## HI(ads) on CoSi2(111) with Si termination
rev-vdW-DF2 results
remark: some starts fell apart, so it may be short-lived
internal I-H bond length of the adsorbate: 1.65 Å